DFT results

Q: What does LAK on r2SCAN geometries give for an O atom (bonded to 2 In and 1 Ga; 3.60 Å from the defect) at interstitial H (charge -1; as H on metal; nearest metals Zn at 1.7 Å, In at 2.1 Å, Zn at 2.9 Å, Ga at 3.0 Å and In at 3.2 Å) in amorphous InGaZnO4 (remark: such values missed their lab check; a learned potential made the glass; usually not the lowest form at this charge; includes a lasting rearrangement of the glass)?
A: The electric quadrupole coupling constant C_Q of the O-17 nucleus is 4.30 MHz.